Calculated properties

We ran r²SCAN on Cu2ScSi2Zr (space group No. 31) (SL with (m, n) = (2, 2)) and found that its average distance from Sc to its 16 nearest neighbors is 3.037 Å.
We ran GGA-PBEsol on Cu4GdSc (space group No. 53) (SL with (m, n) = (2, 2)) and found that its average distance from Sc to its 16 nearest neighbors is 3.041 Å.